Q: What does r²SCAN-D4//ωB97X-D3(BJ) give for Br atom loss from gaseous SiBr₃I to form SiBr₂I (remark: not checked against measurements)?
A: The ΔE_diss(0 K) is 3.58 eV.

Q: What does scalar-relativistic LDA give for a single gas-phase pair of neutral P and Cs atoms (lowest state found, referenced to the free atoms) (remark: not checked against measurements)?
A: The interaction potential at an internuclear distance of 0.25 Å is 8582.3 eV, the interaction potential at an internuclear distance of 0.3 Å is 5716.1 eV, the interaction potential at an internuclear distance of 0.35 Å is 3884.5 eV, the interaction potential at an internuclear distance of 0.4 Å is 2718.9 eV, the interaction potential at an internuclear distance of 0.45 Å is 1972.3 eV and the interaction potential at an internuclear distance of 0.5 Å is 1478.4 eV.

Task: estimate the optB88-vdW//r²SCAN+rVV10 result for MoO2Cl2 adsorbed on a full inhibitor layer of pinacolborane (bound by HBpin + H* → BC6H12O2* + H2; 1.7 per nm²) on amorphous Si3N4 with 4.3 NH2 and 4.3 NH per nm² (1.16 nm² cell) (remark: not checked against measurements; one patch of a glass that a learned potential made; the slab has a lower form).
Answer: energy of molecular adsorption, with negative values meaning bound -0.88 eV

Task: estimate the r²SCAN+rVV10 result for the polar Pca2₁ phase of HfO₂ with 6.25 cat.% Ni and compensating vacancies on 3.12% of O sites (zero pressure, one Hf₃₀Ni₂O₆₂ SQS) (remark: not checked against measurements).
Answer: bulk modulus (Voigt–Reuss–Hill average) 218 GPa and Hill-averaged shear modulus 104 GPa

Task: estimate the HSE06 result for an H at an O vacancy site in amorphous Ga Zn oxide with Ga and Zn in the atomic ratio 1:5 (averaged over 3 sites with neighbourhood 2 Ga + 1 Zn) (remark: a learned potential made the glass; not checked against measurements).
Answer: ΔE_fill per H from H₂ gas, empty vacancy q = 0, filled vacancy q = +1, EF at CBM (negative = energetically favourable) -0.31 eV and ΔE_fill per H from H₂ gas, empty vacancy q = +2, filled vacancy q = +1, EF at CBM (negative = energetically favourable) -1.39 eV

Q: What does harmonic transition-state theory on r²SCAN+rVV10//rev-vdW-DF2 give for BHF₂(a) → BHF(a) + F(a) on the Mo(321) facet (remark: the same calculation in rev-vdW-DF2 missed its lab check on barriers)?
A: The log10 of the forward rate constant in s⁻¹ at 200 °C is 11.9, the log10 of the forward rate constant in s⁻¹ at 300 °C is 12.1, the log10 of the forward rate constant in s⁻¹ at 400 °C is 12.2, the log10 of the backward rate constant in site⁻¹ s⁻¹ at 300 °C and unit coverages is 1.7 and the log10 of the reaction probability per gas-surface collision at 300 °C is 0.0.

Q: What does r²SCAN + dilute-defect thermodynamics give for the Si_Rh defect in RhSi (rhodium silicide) (P2₁3) (remark: not checked against measurements; may not be converged with the cell's size)?
A: The E_f,eff (low T, stoichiometric composition) is 3.44 eV.

Task: estimate the r²SCAN+rVV10 result for a Pca2_1 ZrO₂(111) ferroelectric capacitor with Pt(111) electrodes under short-circuit boundary conditions (6 cation planes thick, fcc Pt strained to fit the film, abrupt single-domain model, polarization counted from cubic fluorite, at the interface that the polarization points toward) (remark: not checked against measurements).
Answer: N_contacts/A for O(film)–Pt(electrode) 6.6 per nm², min. contact length (film O to electrode Pt) 2.07 Å, average O–Pt contact length (O in the film, Pt in the electrode) 2.12 Å, N_contacts/A for Zr(film)–Pt(electrode) 28.4 per nm², min. contact length (film Zr to electrode Pt) 2.82 Å and average Zr–Pt contact length (Zr in the film, Pt in the electrode) 3.30 Å

Task: estimate the one-shot HSE06 on r²SCAN+rVV10 orbitals and geometries result for an unsupported 5-cation-layer (111) slab cleaved from ferroelectric o-Hf₀.₅Zr₀.₅O₂ (Pca21) (polarization along the c axis, alternating Hf/Zr layers, coverage of 4 HF per 45 Å² on each surface) (remark: not checked against measurements; some molecules are loosely bound and turn easily; sensitive to the arrangement of H).
Answer: ionization potential change ΔI compared with the bare slab (bulk valence band top to vacuum level, both faces averaged) -0.03 eV

Q: What does ωB97M-V//PBE0-D3(BJ) give for the gas-phase reaction Rh(EtCp)(C2H4)2 + H2 → RhH(C2H4)2 + EtCpH (remark: not checked against measurements)?
A: The reaction enthalpy at 298 K is 170.0 kJ/mol, the reaction Gibbs energy, ΔrG, at T = 298 K and p = 1 bar is 145 kJ/mol, the reaction Gibbs energy, ΔrG, at T = 500 K and p = 1 bar is 129 kJ/mol and the reaction Gibbs energy, ΔrG, at T = 700 K and p = 1 bar is 113 kJ/mol.

Q: What does transition-state theory on rev-vdW-DF2//r²SCAN+rVV10 give for MoCl5 adsorbed on a full inhibitor layer of aniline (bound by aniline + OH* → C6H6N* + H2O; 4.5 per nm²), less one molecule per cell, on amorphous Al2O3 with 7.2 OH per nm² (1.11 nm² cell, gas at 10 Pa) (remark: not checked against measurements; one patch of a glass that a learned potential made; the adsorbed precursor has a lower state, perhaps behind a barrier; the slab has a lower form; with estimated vibrations)?
A: The log10(equilibrium coverage) of the molecularly adsorbed species at 400 °C, as a fraction of sites and with reactions neglected is -8.9.

Q: What does r²SCAN+rVV10 give for polar orthorhombic (Pca21) HfO2 ((111) film at -1% biaxial strain, single domain, axis 1 the long one and 3 along the polarization as counted from fluorite) (remark: not checked against measurements)?
A: The e33 is -1.53 C m⁻², the e31 is -1.34 C m⁻², the e32 is -1.46 C m⁻², the e15 is -0.18 C m⁻² and the e24 is 0.66 C m⁻².

Q: What does r2SCAN give for ScPd (Pm-3m)?
A: The a-axis lattice constant is 3.294 Å.
As measured, it has a = 3.283 Å (CsCl type).

Task: estimate the r²SCAN+rVV10 result for the P21/c monoclinic phase of ZrO₂ with Ga dopants at 6.25% of cation sites and charge-neutralizing O vacancies at 1.56% of sites (-3% biaxial strain relative to the polar phase's (001) plane, lowest-energy orientation for this phase, one Zr₃₀Ga₂O₆₃ SQS cell).
Answer: effective CN of Ga 5.2, average bond length of Ga 1.972 Å, effective CN of Zr 6.5, average bond length of Zr 2.110 Å, effective CN of O 3.3 and average bond length of O 2.102 Å

Q: What does rev-vdW-DF2//r²SCAN+rVV10 give for pivalic acid adsorbed on a-SiO₂ with an OH site density of 4.1 sites/nm² (cell footprint 1.45 nm²) (remark: not checked against measurements; one patch of a glass that a learned potential made; the slab has a lower form)?
A: The energy of molecular adsorption, with negative values meaning bound is -1.24 eV.

Task: estimate the PBEsol + Landauer transport result for fcc Cu [110]-tilt asymmetric GB (-2 2 7)/(-5 5 3) (45.0°) (remark: the same calculation in r2SCAN missed its lab check; a lower structure may exist; may depend on the cell's size; may not be converged).
Answer: specific resistance (resistance × area) 0.171 fΩ m², electron reflection coefficient R (mean), (-2 2 7) side incidence 16.4 %, electron reflection coefficient R (mean), (-5 5 3) side incidence 15.9 % and ballistic Landauer conductance per unit area 0.9478 ×10¹⁵ S/m²

Q: What does ωB97M-V/C-PCM//B3LYP-D4 give for aqueous-phase HCl attack cleaving the B–O linkage of a B(OH)₂-OSi(OH)₃ cluster representing borosilicate glass (3 additional explicit water molecules, 1 M preassociated etchant, associative pathway) (remark: this method missed its lab check; in ωB97M-V/SMD it lies below a neighboring minimum, so is no barrier from that side)?
A: The relative Gibbs energy of TS2 (hydrogen transfer, 25 °C, separated reactants as zero) is 74.7 kJ/mol.

Q: What does B2GP-PLYP-D3(BJ)//ωB97X-D3(BJ) give for the gas-phase dissociative electron attachment e⁻ + InCl2(OEt) → InCl2⁻ + OEt (remark: not checked against measurements; a structure keeps a stray imaginary mode)?
A: The Eth (thermochemical, 0 K) is -0.42 eV.

Task: estimate the LAK on r²SCAN geometries result for an O atom (bonded to 1 In and 2 Ga; 3.63 Å from the defect) at interstitial H (charge -1; as a hydroxyl; nearest metals In at 2.7 Å, In at 2.7 Å, Ga at 2.9 Å, In at 3.0 Å and In at 3.0 Å) in amorphous indium gallium oxide with an atomic In:Ga ratio of 1:1 (remark: such values missed their lab check; a learned potential made the glass; metals trap two of the electrons, and in HSE06 such forms are almost never as stable as charge +1).
Answer: C_Q(¹⁷O) 5.60 MHz

Task: estimate the HSE06 result for the As_Ga defect in GaAs (gallium(III) arsenide) (charge +1, spin 1/2, about Td symmetry, nucleus: Ga with 4 As at 2.44 to 2.47 Å, 2.47 Å from the atom with the most spin, mean of 12 alike).
Answer: Voronoi spin population of the atom 0.006 electrons, s contribution to the site's PAW-sphere spin magnetisation -0.001 electrons and d-projected spin magnetization within the atom's PAW sphere 0.003 electrons

Q: What does r2SCAN give for near-interface H interstitial in the m-ZrO₂(001)/a-SiO₂ stack (0.9 Å into the amorphous SiO2 from interface 1, bonded to 1 O at charge +1, bonded to 1 Si at charge -1, Fermi level at the VBM of monoclinic ZrO2, against H2 molecules) (remark: one site in one model; its depth differs with its charge; not checked against measurements)?
A: The ΔEf, charge state +1 is -3.14 eV.

Task: estimate the HSE06+rVV10 on r²SCAN+rVV10 geometries result for Ru single atom + 2 V_Se2 (adjacent columns) in free-standing 1H-WSe₂ monolayer (adsorption site, 77-atom periodic sheet).
Answer: absolute HOMO level on the vacuum scale, atom side -5.31 eV and LUMO energy relative to the vacuum level on the atom's side -4.33 eV

Task: estimate the r²SCAN+rVV10 on rescaled rev-vdW-DF2 geometries result for a single Ga-for-Co substitution 3.0 Å under the mixed Co–Si termination of CoSi(100) (remark: the same calculation in rev-vdW-DF2 missed its lab check on pure metals; the slab may have a lower magnetic state; metastable, as a structure with a displaced host atom lies lower).
Answer: solute segregation energy (zero at the corresponding site 4.3 Å deep, negative where this site is more stable) -0.51 eV

Task: estimate the rev-vdW-DF2 result for Al(CH₃)I₂/Al₃Sc(111) with mixed Al/Sc termination.
Answer: ΔZPVE on adsorption 0.01 eV, net charge of the adsorbed species by Bader analysis -0.83 e, ΔΦ_ads at an area of 1.16 nm² per adsorbate 0.08 eV and highest-frequency harmonic mode of the adsorbate 3019 cm⁻¹